the reactant complex of the gas-phase oxidative addition Rh(acac) + H2S → RhH(acac)(SH), triplet; acac: acetylacetonate by ωB97X-D3(BJ) -> sum of Hirshfeld charges on the atoms of the first reactant -0.15 e, total spin population on the atoms of the first reactant 1.95